Simulation summary

r²SCAN+rVV10 run on Si dangling bond back-bonded to three O atoms near the SiO₂/Si(110) interface, 4.3 Å into the amorphous SiO2 from interface 2, total charge 0, reaction: Si• + HF → Si-F + H (remark: one path at one site in one model; may include a change elsewhere in the stack; not checked against measurements) finished: reaction energy from separated reactants to separated products = -1.10 eV
RPBE run on a C dangling bond (backed by three Si, a C adatom over a second-layer C) near the interface of SiO2 on the polar faces of 4H-SiC (model 2), 0.5 Å into the amorphous SiO2 from interface 1, the Si face, (0001), of 4H-SiC against SiO2, total charge 0, reaction: C• + H2 → C-H + H (remark: one path at one site in one model; the same calculation in HSE06 missed its lab check) finished: reaction energy from separated reactants to separated products = 0.11 eV
r2SCAN run on dangling bond of Si3≡Si• type near the Si(001)/Al₂O₃ interface, 0.9 Å into the Si from interface 1, the upper (001) face of Si against Al2O3, total charge 0, reaction: Si• + H2 → Si-H + H (remark: one path at one site in one model; the bonds that change differ from those named; the same calculation in HSE06 missed its lab check) finished: reaction energy from separated reactants to separated products = 1.51 eV
r2SCAN run on a Si dangling bond (backed by two Si and one O) near the interface of HfSiO4 on Si(001), 0.7 Å into the Si from interface 1, the upper (001) face of Si against HfSiO4, total charge 0, reaction: Si• + H2 → Si-H + H (remark: one path at one site in one model; the same calculation in HSE06 missed its lab check) finished: reaction energy from separated reactants to separated products = 1.10 eV
r²SCAN+rVV10 run on threefold-coordinated Ge atom with three O neighbors and a dangling bond in the vicinity of the nitrided-GeO₂/Ge(001) interface, 5.1 Å into the amorphous GeO2 from interface 1, total charge 0, reaction: Ge• + HCl → Ge-Cl + H (remark: one path at one site in one model; not checked against measurements) finished: reaction energy from separated reactants to separated products = 0.55 eV
RPBE run on near-interface trivalent germanium (two Ge back bonds, one O back bond), Al₂O₃ on Ge(001), 0.9 Å into the Ge from interface 1, the upper (001) face of Ge against Al2O3, total charge 0, reaction: Ge• + HCl → Ge-Cl + H (remark: one path at one site in one model; not checked against measurements) finished: reaction energy from separated reactants to separated products = 1.87 eV
r2SCAN run on dangling bond of N3≡Si• type near the Si₃N₄ interface with both polar faces of Al₀.₂₅Ga₀.₇₅N, 1.0 Å into the amorphous Si3N4 from interface 2, the N face, (000-1), of Al0.25Ga0.75N against Si3N4, total charge 0, reaction: Si• + HCl → Si-Cl + H (remark: one path at one site in one model; not checked against measurements) finished: reaction energy from separated reactants to separated products = 0.76 eV
LC-ωPBE run on an As dangling bond (backed by one As, one Ga and one In) near the interface of Al2O3 on As-terminated In0.5Ga0.5As(001), 1.4 Å into the In0.5Ga0.5As from interface 2, the lower As-terminated (001) face of In0.5Ga0.5As against Al2O3, total charge 0, reaction: As• + HCl → As-Cl + H (remark: one path at one site in one model; the dangling bond's spin starts on another atom; not checked against measurements) finished: reaction energy from separated reactants to separated products = 1.94 eV
r2SCAN run on N dangling bond (backed by three Ga) near the interface of Al₂SiO₅ on GaN(0001), 1.1 Å into the GaN from interface 2, the N face, (000-1), of GaN against Al2SiO5, total charge 0, reaction: N• + H2 → N-H + H (remark: one path at one site in one model; not checked against measurements) finished: reaction energy from separated reactants to separated products = -0.12 eV
r2SCAN run on Si dangling-bond defect with one Si-Ge and two Si-Si back bonds near the interface between nitrided SiO₂ and (110)-oriented Si₀.₇₅Ge₀.₂₅ epitaxially strained to Si, 0.9 Å into the Si0.75Ge0.25 from interface 2, total charge 0, reaction: Si• + H2 → Si-H + H (remark: one path at one site in one model; the same calculation in HSE06 missed its lab check) finished: reaction energy from separated reactants to separated products = 1.24 eV
HSE06 run on a Si dangling bond (backed by two Si and one O) near the interface of HfO2 on Si(001), 0.4 Å into the Si from interface 1, the upper (001) face of Si against HfO2, total charge 0, reaction: Si• + HF → Si-F + H (remark: one path at one site in one model; an end point may not be fully relaxed; not checked against measurements) finished: reaction energy from separated reactants to separated products = -0.15 eV
r2SCAN run on dangling bond of N3≡Ga• type near the SiO₂ interface with both polar faces of GaN, 0.7 Å into the GaN from interface 1, the Ga face, (0001), of GaN against SiO2, total charge 0, reaction: Ga• + H2 → Ga-H + H (remark: one path at one site in one model; not checked against measurements) finished: reaction energy from separated reactants to separated products = 1.33 eV
r²SCAN+rVV10 run on a Si dangling bond (backed by three O) near the interface of SiO2 on Si0.5Ge0.5(001) strained to Si, 3.6 Å into the amorphous SiO2 from interface 2, total charge 0, reaction: Si• + HF → Si-F + H (remark: one path at one site in one model; not checked against measurements) finished: reaction energy from separated reactants to separated products = -1.10 eV
HISS run on undercoordinated In with one dangling bond, two bonds to P and one to O near the interface of Al₂O₃-capped, In-terminated InP(001), 0.4 Å into the InP from interface 2, the lower cation-terminated (001) face of InP against Al2O3, total charge 0, reaction: In• + HCl → In-Cl + H (remark: one path at one site in one model; the dangling bond's spin starts on another atom; may include a change elsewhere in the stack; not checked against measurements) finished: reaction energy from separated reactants to separated products = 0.68 eV